DFT results

* LiCa2BiO4 (P4/mmm, tetragonal): PBE+rVV10L computed band gap 0.00 eV
* TiVO4 (I-4m2, tetragonal), +3.6% axial strain along [001] at fixed cross-section: PBEsol computed band gap 0.00 eV
* TaWN2 (Pmm2, orthorhombic), (100)-plane biaxial strain: +1.5%: rev-vdW-DF2 computed band gap 0.00 eV
* TaNbMo2 (Pmmm): PBEsol computed band gap 0.00 eV
* RuNi (R-3m, rhombohedral), under biaxial strain of +2% in the (0001) plane, other dimensions fixed: WC computed band gap 0.00 eV
* SrLaCuO4 (Cmcm, orthorhombic): WC computed band gap 0.00 eV
* H4MgO2Cl2 (C2/m, monoclinic): HSE03 computed band gap 6.70 eV
* Si3C2Ge (P3m1, trigonal), at 4.5 GPa: rev-vdW-DF2 computed band gap 0.00 eV